Computed values

Crystal  Symmetry  Functional  Result
Sc4Zn3Al  R-3m  r2SCAN meta-GGA  unscreened plasma frequency 3.52 eV; square root of the mean-square Fermi velocity 3.53 ×10⁵ m/s; ρλ 15.8 ×10⁻¹⁶ Ω m²; ω_p,min 3.50 eV; largest intraband plasma frequency 3.55 eV; product of bulk resistivity and mean free path (ρ_0λ) along the optimal axis 15.7 ×10⁻¹⁶ Ω m²
LaY2Ga  P4/mmm, tetragonal  r2SCAN meta-GGA  number of 5d electrons per lanthanum atom in filled states 2.5; normalized first moment of the occupied La 5d projected density of states about E_F -0.99 eV; number of 4f electrons per lanthanum atom in filled states 0.1; normalized first moment of the occupied La 4f projected density of states about E_F -0.65 eV; number of 4d electrons per yttrium atom in filled states 2.0; normalized first moment of the occupied Y 4d projected density of states about E_F -1.44 eV
KNaOsCl6  P312  r2SCAN+rVV10  principal EFG component V_zz at the K site -0.67 ×10²¹ V/m²; quadrupole asymmetry parameter for potassium 0.26; absolute value of eQV_zz/h at the potassium nucleus 0.973 MHz; highest K NQR frequency 0.492 MHz; principal EFG component V_zz at the Na site 0.43 ×10²¹ V/m²; quadrupole asymmetry parameter for sodium 0.23
ZnTeO3 (zinc tellurite)  P2_1/c, monoclinic  r2SCAN meta-GGA  number of 3d electrons per zinc atom in filled states 9.9; occupied Zn 3d band centre relative to the VBM -4.70 eV; number of 5s electrons per tellurium atom in filled states 1.4; occupied Te 5s band centre relative to the VBM -8.13 eV; number of 5p electrons per tellurium atom in filled states 1.9; occupied Te 5p band centre relative to the VBM -4.31 eV
Na2Pa2HfSe6  C2/m, monoclinic  r2SCAN+rVV10  DOS(E_F) 0.59 per eV per atom
Sc5Mg2Rh2Pd  P4/mbm, tetragonal  r2SCAN meta-GGA  unscreened free-electron (Drude) plasma energy 2.67 eV; lowest unscreened intraband plasma energy over electric-field directions 2.04 eV; first (lowest) plasmon energy 11.67 eV; plasmonic figure of merit −ε′/ε″ at 633 nm 0.35; solar absorptance α_s (opaque) 41 %; daylight transmittance of a 10 nm film 34 %
Pt3Zn2Al  Cmmm  r2SCAN meta-GGA  volume-normalized absorption cross section of a small nanosphere in water (400–700 nm) 20 μm²/μm³; volume-normalized absorption cross section of a small nanosphere in water (700–1350 nm) 5.7 μm²/μm³
Ir2InSi2  I4/mmm, tetragonal  r2SCAN meta-GGA  real part ε_1 of the complex permittivity for 633 nm light 0.58; ε″(633 nm) 10
V3InSb5  P6/mmm  r2SCAN+rVV10  cell volume per atom 24.2 Å³/atom
Ba8Pt2Au3  C2/m, monoclinic  r2SCAN meta-GGA  formation energy -0.69 eV atom⁻¹
Sr3Pd4Sn4  Immm, orthorhombic  r2SCAN meta-GGA  bandgap calculated with spin–orbit coupling (SOC) 0.00 eV
SrGa4Al2  Immm, orthorhombic  r2SCAN meta-GGA  DOS(E_F) 0.29 per eV per atom